Calculated properties

Q: What does hybrid DFT (HSE06) give for Cs2SbBr5 in I4mm, No. 107?
A: The theoretical electronic band gap is 3.31 eV.

Q: What does DFT (r2SCAN) give for La4N2S3 in Pnnm, No. 58?
A: The Pugh's ratio B/G is 1.89, the longitudinal wave speed cL is 4.33 km/s, the transverse speed of sound is 2.41 km/s, the vm is 2.69 km/s, the Debye temp. is 278 K and the minimum lattice thermal conductivity is 0.61 W/(m·K).